First-principles data

bond cleavage in isolated SiH2(NH2)⁻ giving SiH2⁻ + NH2 by ωB97M-V//ωB97X-D3(BJ) (remark: not checked against measurements) -> dissociation energy at 0 K 3.41 eV
monoclinic indium gallium zinc oxide (P2/m), N_O–Li_Zn pair, Ga/Zn row ordering, +3 charge state, spin-1/2, at the oxygen site with 2 Ga and 2 Zn neighbors at 1.99 Å on average, near-C1 symmetry by DD-PBE0 on HSE06 geometries -> net spin on all the Ga atoms 0.01 electrons, net spin on all the In atoms 0.01 electrons, net spin on all the Li atoms 0.03 electrons, net spin on all the N atoms 0.62 electrons, net spin on all the O atoms 0.33 electrons, net spin on all the Zn atoms 0.00 electrons
α-cristobalite SiO2(101) surface with a single-silanol density of 4.9 nm⁻², reaction O-H* + Hf(OEt)4 → O-Hf(OEt)3* + EtOH (first ligand exchange), 1.63 nm² supercell by r2SCAN+rVV10 -> zero-point correction to the adsorption energy before reaction 0.02 eV, zero-point correction to the reaction energy (from the separated reactants to the separated products) 0.01 eV
m-hafnium(IV) oxide, P_Hf, charge 0, spin 1/2, about C1 symmetry, nucleus: O with 3 Hf at 2.08 to 2.14 Å, 2.8 Å from the atom with the most spin by hybrid DFT (HSE06) (remark: this charge is never the stable one) -> isotropic ¹⁷O hyperfine coupling a -25.3 MHz, axial ¹⁷O hyperfine coupling b (A∥ = a + 2b) -6.65 MHz, quadrupole coupling eQVzz/h of ¹⁷O 0.72 MHz, field-gradient asymmetry η 0.62, net spin on the atom (in its Voronoi cell) 0.047 electrons, net s spin on the atom (in its PAW sphere) 0.003 electrons
bare Ru(0001), MoCl5 adsorbed on a full inhibitor layer of pyridine (bound by pyridine → pyridine*; 2.5 per nm²), less one molecule per cell,, 1.57 nm² cell by optB88-vdW//r2SCAN+rVV10 (remark: not checked against measurements) -> molecular adsorption energy (negative if bound) -5.19 eV
amorphous SiCN:H dielectric whose H atomic fraction is 39% (represented by Si36N22C28H54), reaction Si-H + H2O → Si-OH + H2 of one molecule with one Si-H bond, at the bond giving the lowest saddle point located by r2SCAN+rVV10 (remark: barely checked against measurements; the glass is a bond-switching model; probably about 0.2 eV too low, to judge by coupled cluster on molecules) -> activation barrier (from the molecule's lowest state beside the bond) 1.51 eV
gas-phase ion-pair formation e⁻ + InCl3(NMe3) → InCl2(NMe3)⁺ + Cl⁻ + e⁻ by r2SCAN-D4//ωB97X-D3(BJ) (remark: not checked against measurements) -> thermochemical threshold energy at 0 K 7.23 eV
α-AlF3 (R-3c), interstitial Ni by DD-RSH-CAM (remark: a lower state may be missing; this method missed its lab check on levels) -> zero phonon line (hole capture at charge +1) 9.14 eV, relaxation energy (hole capture at charge +1) 1.77 eV, mean phonon energy (hole capture at charge +1) 63 meV, lower bound on the Huang Rhys factor (hole capture at charge +1) 28.1, classical barrier to nonradiative capture (hole capture at charge +1) 7.68 eV, emission peak if radiative (hole capture at charge +1) 7.37 eV
gas-phase dissociative electron attachment e⁻ + ZnEt(NH2) → ZnEt⁻ + NH2 by r2SCAN-D4//ωB97X-D3(BJ) (remark: not checked against measurements) -> thermochemical threshold energy at 0 K 2.70 eV
In-Ga-Zn oxide (amorphous, 10:1:1 metal atomic ratio), O atom (neighbours In at 2.07 Å (which has 5 O), In at 2.19 Å (5 O), In at 2.29 Å (5 O), In at 2.43 Å (6 O); 3.05 Å from the defect) at an O vacancy holding one H (charge -1; as H on metal; the missing O was bonded to 4 In; nearest metals In at 1.7 Å, In at 1.9 Å, In at 2.2 Å, In at 3.1 Å and In at 3.7 Å) by LAK ΔSCF on r2SCAN geometries (remark: not checked against measurements; a learned potential made the glass; it may ionize in a larger cell; metals trap two of the electrons, and in HSE06 such forms are almost never as stable as charge +1; without the cell's charged background, about 0.2 eV higher per unit of positive charge) -> core-level O 1s binding-energy shift (relative to its element's mean in the defect-free film) 0.13 eV
clean tungsten (110) surface, reaction Et2S2 → C2H5S* + C2H5S* (Et2S2 = diethyl disulfide), surface cell area 1.13 nm² by RPBE//r2SCAN+rVV10 (remark: not checked against measurements) -> reaction energy (from the separated reactants to the adsorbed products, with the surface annealed) -3.46 eV
elemental silicon-I, O_i–V_Si pair, net spin moment: 0 μB for charge 0, 1 μB for charge -1 by DFT (r2SCAN) (remark: this method missed its lab check) -> transition level above valence band (0/-1) 0.62 eV, transition level below conduction band (0/-1) 0.15 eV
cubic copper (Fm-3m), Ag_Cu-N_i pair, 2.20 Å pair in a 108-site cell, 4 host atoms common to both first shells, N–Cu coordination number 5 by RPBE on rescaled r2SCAN geometries (remark: not checked against measurements) -> binding energy (positive if they attract) -0.361 eV
amorphous oxide of In and Zn in the atomic ratio 1:2, O atom (bonded to 2 In and 2 Zn; 2.92 Å from the defect) at interstitial H (charge -1; as H on metal; nearest metals Zn at 1.6 Å, In at 1.9 Å, Zn at 2.7 Å, Zn at 2.8 Å and Zn at 2.8 Å) by DFT (r2SCAN) (remark: not checked against measurements; a learned potential made the glass; the structure isn't a minimum in HSE06; usually not the lowest form at this charge; without the cell's charged background, about 0.2 eV higher per unit of positive charge; with the core hole its sign may differ) -> initial-state O 1s binding-energy shift (relative to its element's mean in the defect-free film) 0.38 eV, initial-state O 1s binding-energy shift (relative to the same atom without the defect) -0.04 eV
4H-SiC (P63mc), Fe on Si's site, 4H polytype, hexagonal (h) Si site, charge +1, 1 unpaired electron, no free-carrier scattering, averaged over directions by HSE06 (partly with r2SCAN force constants) + T-matrix and Boltzmann transport (remark: the same calculation in r2SCAN missed its lab check on dopants that give free carriers; the defect's scattering is probably a little low; leaves out scattering by the defect's spin or reorientation; from a small supercell, whose images affect the defect strongly) -> threshold defect concentration (lowering the lattice thermal conductivity at 300 K by 10%) 4.9e+18 cm⁻³, threshold defect concentration (lowering the lattice thermal conductivity at 300 K by 50%) 9.4e+19 cm⁻³
amorphous In-Ga oxide (In:Ga = 1:1), O atom (bonded to 1 In and 2 Ga; 2.91 Å from the defect) at an O vacancy holding one H (charge -1; as H on metal; the missing O was bonded to 2 In and 1 Ga; nearest metals In at 1.8 Å, In at 2.1 Å, Ga at 2.1 Å, In at 3.7 Å and Ga at 3.7 Å) by HSE06 on r2SCAN geometries (remark: such values missed their lab check; a learned potential made the glass; metals trap two of the electrons, and in HSE06 such forms are almost never as stable as charge +1) -> quadrupole coupling C_Q of ¹⁷O 4.58 MHz
alpha-quartz germanium(IV) oxide (P3_121), Ti_i by r2SCAN with HSE06 band edges (remark: a lower state may be missing; less sure for a partly filled d or f shell; an unsure finite-size correction; the host's gap may be too narrow) -> transition level above valence band (+4/+2) 1.60 eV, transition level below conduction band (+4/+2) 3.89 eV
hexagonal gallium monoarsenide (P6_3mc), T2 (I3) stacking fault on (0001), periodic images 53 Å apart by TASK on r2SCAN geometries (remark: not checked against measurements; a shift away from the gap comes only from the repetition) -> calculated band gap narrowing -0.002 eV, valence band edge relative to the perfect crystal's -0.008 eV, conduction band edge relative to the perfect crystal's -0.006 eV
tetragonal (P42/nmc) ZrO2 co-doped with La on 6.25% and Y on 6.25% of the cation sites, with compensating vacancies on 3.12% of the O sites, fully relaxed, single Zr28La2Y2O62 SQS by hybrid DFT (HSE06) (remark: not checked against measurements) -> shortest edge of the pseudocubic cell 5.134 Å, middle edge of the pseudocubic cell 5.136 Å, longest edge of the pseudocubic cell 5.190 Å
acid ionization of [MoO2F2(H2O)2] to [MoO2F2(OH)]⁻ and H⁺ with loss of H2O in aqueous solution by ωB97M-V/SMD//B3LYP-D4 with no outer waters and a literature proton hydration energy (remark: this method missed its lab check; the method's mean absolute error on like measurements is 4.1 log units) -> pKa at 25 °C 0.0, standard Gibbs energy of reaction at 25 °C 0.0 kJ/mol
gas-phase dissociative ionization e⁻ + GaMe3(AsH3) → GaMe2(AsH3)⁺ + CH3 + 2 e⁻ by r2SCAN-D4//ωB97X-D3(BJ) (remark: not checked against measurements) -> thermochemical threshold energy at 0 K 8.32 eV
reaction MoH2Cp2* + H* → MoHCp2* + H2* on Si-terminated Mo3Si(110) by harmonic transition-state theory on optB88-vdW//rev-vdW-DF2 (remark: the same calculation in rev-vdW-DF2 missed its lab check on barriers) -> log10 of the forward rate constant in s⁻¹ (200 °C, per site at unit coverages) 11.5, log10 of the forward rate constant in s⁻¹ (300 °C, per site at unit coverages) 11.9, log10 of the forward rate constant in s⁻¹ (400 °C, per site at unit coverages) 12.1, log10 of the backward rate constant in s⁻¹ (300 °C, per site at unit coverages) 9.5
peroxide-type STH defect (q = +2) in a-In2O3, on atoms at most a few Å from an O site at the VB maximum, starting In–O bond distances 2.09/2.15/2.25 Å by DD-PBE0 (remark: a learned potential made the glass; not checked against measurements, and a related check on crystals missed; one site in one model) -> transition level below conduction band (+2/0) 1.31 eV, transition level above valence band (+2/0) 1.44 eV
Al_Zn with added H near the a-HfO2/a-InGaZn4O7 interface, 6.8 Å from interface 1 on the amorphous InGaZn4O7 side by DFT (r2SCAN) (remark: one site in one model; this method missed its lab check) -> O-H bond length (charge state +2) 0.971 Å, harmonic O-H stretch wavenumber (charge state +2) 3646 cm-1, anharmonic O-H stretch wavenumber (charge state +2) 3455 cm-1, harmonic O-D stretch wavenumber (charge state +2) 2654 cm-1, anharmonic O-D stretch wavenumber (charge state +2) 2553 cm-1